| Formula | Space group | Case | Functional | Remark | Result |
|---|---|---|---|---|---|
| LaIrO5 | P-1 | - | r²SCAN | - | K0 68 GPa |
| Cu4ScSe4(01-12) | P-3m1 | - | r²SCAN | - | work function φ 4.95 eV |
| K3Au | Pnma | - | r2SCAN+rVV10 | - | ρ_calc 2.91 g/cm^3; formation energy with respect to competing phases 34 meV/atom; cohesive energy 1.76 eV atom⁻¹; D(EF) 0.33 per eV per atom |
| Ir3Si(131) | Cmcm | - | r²SCAN | on (131), O next to Si, H to Ir | r2SCAN dissociative adsorption energy of H2O (adjacent fragments) -1.80 eV |
| KLiBaCaH6 | F-43m | - | r²SCAN | - | ρ_calc 2.54 g/cm^3; formation energy with respect to competing phases 80 meV/atom; cohesive energy 2.55 eV atom⁻¹ |
| KPd11Ag24 | Cm | - | r²SCAN | - | net magnetization 0.00 μ_B/atom |
| AlSI(010) | Pca2_1 | - | r2SCAN+rVV10 | - | ionisation energy 6.61 eV |
| Ru2TiGe | P63/mmc | - | HSE06 | - | ρ_calc 8.96 g/cm^3; formation energy with respect to competing phases 592 meV/atom |
| Sc2NiGe6 | C2/m | (111) surface, no spin | r2SCAN+rVV10 | - | surface energy σ 1.39 J/m² |
| Be8Ge8P15N(1-10) | P1 | - | r²SCAN | - | surface energy σ 1.05 J/m² |
| CsPt2CuSi | I4mm | - | r²SCAN | - | calculated band-gap energy 0.00 eV |
| Sc15Ru8IrPt7Si(010) | Cm | - | GGA-PBEsol | - | surface energy σ 1.94 J/m² |
| CuHgTeBr(210) | Pmma | - | r2SCAN+rVV10 | perhaps lowered by a distortion | surface energy σ 0.34 J/m² |
| HgZnTe2 | I-42d | - | HSE06 | - | enthalpy of formation -0.45 eV atom⁻¹ |
| Hf4Cd3PbN2(0001) | P-3m1 | slab: large | RPBE | relaxed again to a volume 11% larger than its try's | O adsorption energy (RPBE) 0.94 eV |
| NiHfTi12O28 | C2/m | - | r2SCAN+U | - | K0 221 GPa |
| Ta2Nb4SbS7 | Pm | - | r²SCAN | - | enthalpy of formation -1.06 eV atom⁻¹ |
| ErNi4Ir | P6/mmm | - | r²SCAN | - | enthalpy of formation -0.32 eV atom⁻¹ |
| NaGaGeO4 | I-4 | interstitial H | the study of a defect (r2SCAN, against HSE06's band edges, with one trapped carrier's self-interaction removed) | - | defect formation energy at mid-gap under the most favorable growth conditions 0.22 eV |
| Sc2Zr3Pb2B8 | P-6m2 | - | r²SCAN | - | ρ_calc 7.18 g/cm^3; cohesive energy 6.19 eV atom⁻¹; D(EF) 0.236 per eV per atom |
| W3TeSe5(313) | Cmc2_1 | - | r2SCAN+rVV10 | may be polar | surface energy σ 1.08 J/m² |
| CsTi6O6N3 | P-31m | - | r²SCAN | - | shear modulus G 41 GPa; tensile modulus 107 GPa |
| Na2Ba4Ca3MgB6N12 | Cm | - | r²SCAN | - | volume 15.2 A^3/atom |
| ZnAs2O4 | P42/mbc | - | r2SCAN+rVV10, with faces that a learned potential relaxed and DFT didn't | - | nanoparticle formation energy ΔEf at a size of 5 nm, using slab models relaxed only with a machine-learned interatomic potential -1.365 eV atom⁻¹ |